Simulation summary

r²SCAN+D4 gives Cl2 O2 Tm1 Y1 (space group P3m1, #156) (temperature: 300) a κ$_{L}$,c(300 K) from DFT (r2SCAN) + phonon BTE of 0.79 W/(m K).